First-principles data

At the r2SCAN+rVV10 level, the etch step (*O)2Si(OH)2 + HF(g) → (*O)SiF(OH)2 + *OH (HF breaking the Si-O back bond, with a neighbouring group of the surface as the proton's relay) on amorphous SiO2 with a surface OH concentration of 4.1 × 10¹⁴ cm⁻² (at a site where one Si atom starts bonded to O at 1.60, O at 1.63, O at 1.64, O at 1.64 Å, 1.45 nm² cell) (remark: this method missed its lab check on barriers; one patch of a glass that a learned potential made; one site of one small amorphous model; the surface is metastable, as it has a lower form) shows an Ea from the adsorbed state of 2.16 eV.

According to r2SCAN+rVV10, the band of the skeletal bend at Si bonded to C, two O and Si (mixed with the motion of the slab's own bonds; the 3rd highest in wavenumber of 3 such; one mode per cell) at the reacting site after the step Si-H* + SiPh(OMe)3 → Si-SiPh(OMe)2* + MeOH on H-saturated Si(100)-2×1 (two H per dimer, one on each Si) (1.2 nm² cell) (remark: not checked against measurements; the product may have lower forms; less sure, as it couples to atoms that were held) has an integrated IR absorption intensity per cell, polarised along the surface normal of 0.5 km/mol.

At the PBEsol on HSE06 geometries level, the point defect Pt(i) in α-Al2O3 (R-3c, #167) (charge -1, spin 1/2, about C1 symmetry, nucleus: Pt with 3 O at 2.15 to 2.24 Å and 4 Al at 2.29 to 2.31 Å, part of the defect and with the most spin) (remark: this charge is never the stable one) shows an integrated spin magnetization in the atom's Voronoi volume of 0.221 electrons.

At the r2SCAN molecular dynamics level, a recoiling Ga atom in InGaAs2 (CuAu-ordered zinc blende structure, bonded to 4 As, 144-atom cell at 0 K, kicked about 3° off [-1-1-1], 68° from pointing at a bonded neighbour, on a line that passes 2.2 Å from the In atom 3.5 Å ahead) (remark: not checked against measurements; from the kinematics of one head-on collision with a free atom) shows a threshold H ion energy for any lasting displacement damage of 129 eV, a threshold He ion energy for any lasting displacement damage of 35.3 eV, a threshold B ion energy for any lasting displacement damage of 15.6 eV, a threshold F ion energy for any lasting displacement damage of 10.8 eV, a threshold Ar ion energy for any lasting displacement damage of 7.82 eV and a threshold As ion energy for any lasting displacement damage of 7.25 eV.

At the PBE0-D3(BJ)/SMD//B3LYP-D4 level, the reaction of HBr with AlCl2(AsH2)(H2O) in water to give AsH3 and AlBrCl2(H2O) (undissociated molecules at 1 mol/L in pure water, no explicit solvent) (remark: checked against only a few measurements) shows a Gibbs free energy of reaction at 25 °C of -98.9 kJ/mol.

At the HSE06 on r2SCAN geometries level, an In atom (neighbours O at 2.18, 2.20, 2.21, 2.26 and 2.47 Å; H at 1.78 Å; nearest metal Zn at 3.24 Å; 1.78 Å from the defect) at an O vacancy holding two H (charge 0; as two H on metals; the missing O was bonded to 1 In, 1 Ga and 1 Zn; nearest metals Zn at 2.1 Å, Ga at 2.2 Å, In at 2.6 Å, Ga at 2.8 Å and Zn at 3.1 Å) in non-crystalline In–Ga–Zn oxide with [In]:[Ga]:[Zn] = 1:4:1 (remark: such values missed their lab check, which had only other elements; a learned potential made the glass) shows a C_Q(¹¹⁵In) of -338 MHz and a η (EFG) of 0.50.

According to rev-vdW-DF2, subsurface interstitial O under the Si-terminated C49-TiSi2(021) surface (axes a < c < b, 1.2 O atoms/nm², most stable site 2.37 to 4.73 Å deep) (remark: this method missed its lab check on pure metals; the real surface would probably be partly covered by its own adatoms) has an energy change on absorbing O from H2O(g) and releasing H2(g) (negative if energetically favourable) of 1.49 eV and an energy with respect to surface-adsorbed O of 2.85 eV.

According to PBEsol on HSE06 geometries, the point defect Sn(Y) in bixbyite Y2O3 (charge 0, spin 1/2, on the Y site with 6 O at a mean 2.28 Å, about S6 symmetry, nucleus: Y with 6 O at 2.25 to 2.33 Å, 4.0 Å from the atom with the most spin, mean of 6 alike) (remark: this charge is never the stable one; the isotropic part lacks core polarization) has a ⁸⁹Y Fermi contact coupling a_iso of -4.17 MHz and an anisotropic ⁸⁹Y hyperfine parameter b (A∥ = a + 2b) of -0.30 MHz.